First-principles data

[rVV10] C₂H₃AuClN (space group P2₁/m, No. 11), at 1 GPa (remark: without LO-TO splitting): highest-frequency Γ mode without LO–TO splitting = 3029 cm^-1